formula; symmetry; case; theory; result
VAu6Ni; P4/mmm; -; PBEsol+DMFT; "largest local d moment surviving at long times in the paramagnet 3.274 Bohr magnetons; largest instantaneous d-shell moment m_inst 3.444 Bohr magnetons"
alpha-CF4; C2/c, #15; at 6 GPa; CAM-B3LYP; calculated VBM–CBM gap 16.05 eV